Computed values

crystal & case & functional & remark & core-level Ir 4f7/2 binding energy (from the Fermi level, calibrated to one measured line) [eV] & core-level Ir 4f7/2 binding-energy shift (relative to the substrate's own line) [eV] & initial-state part of the Ir 4f7/2 shift (relative to the substrate's own line) [eV] & final-state (screening) part of the Ir 4f7/2 shift (relative to the substrate's own line) [eV] \\
\hline
p(2×2)-O/Ir(111) (0.25 ML, fcc hollow) & surface Ir atom (bonded to 9 Ir, and to O of the adsorbate; 1.2 Å below the adsorbate-free surface's top heavy atom) beside intact adsorbed O3, adsorbed at an areal density of 0.98/nm² & r²SCAN ΔSCF on r²SCAN+rVV10 geometries & at best metastable, as a reacted form is lower & 60.78 & -0.03 & -0.10 & 0.07 \\